First-principles data

formula, symmetry, system, functional, remark, result
Na2PbSnCl6, R3, -, optB88-vdW, -, calculated smallest direct gap 3.474 eV
In2Ga3P3As2, R3m, biaxially strained by +1.5% in the (11-20) plane, r2SCAN, -, "energy relative to the unstrained cell 5.003 meV/atom; mean in-plane stress, positive in tension 2.242 GPa"
Ti3InO, Pm-3m, -, LDA, -, net moment 0.00 μB/atom
Ta2ZrC2Si, I4mm, -, r2SCAN, without LO-TO splitting, top optical phonon 626 cm-1
NS, P21/c, at 3 GPa, PBEsol+D4, -, volume 13.6 Å³/atom
LuInOSe2, P4/nmm, -, r2SCAN+D3(BJ)-ATM, doubtful, hole mass (harmonic mean over directions) 0.814 m_e
Mo6RhAl, Pm-3, -, HSE12s, -, volume 14.8 Å³/atom
RbKLi2Se2, P4mm, "under biaxial strain of +3% in the (110) plane, other dimensions fixed", r2SCAN+D3(BJ), -, "energy relative to the unstrained cell 8.466 meV/atom; mean in-plane stress, positive in tension 1.671 GPa"
Bi2Se2IBr, Pm, -, r2SCAN+D4, -, hole mass (harmonic mean over directions) 2.246 m_e
Pb4Be2S3Se3, C2/m, -, r2SCAN, -, mean electron mass 0.26 m_e
Ag2NaIrH6, Fm-3m, -, AK13, -, calculated band gap 4.40 eV
CoPdNi2, P4/mmm, -, r2SCAN+SOC, -, net moment 0.99 μB/atom